Simulation summary

Within transition-state theory on rev-vdW-DF2//r2SCAN+rVV10, (cyclopentadienyl)tris(dimethylamido)hafnium adsorbed on a full inhibitor layer of 3-hexyne (bound by hexyne → C6H9* + ½ H2; 3.2 per nm²) on bare Ru(0001) (1.57 nm² cell, gas at 10 Pa) (remark: not checked against measurements; with estimated vibrations) is found to have a log10 of the equilibrium site occupancy (fraction of sites) by the intact molecule at 250 °C, neglecting reactions of -9.1.